crystal	symmetry	functional	V/N [A^3/atom]
rhombohedral Zn5S4Se	R3m	r2SCAN	20.2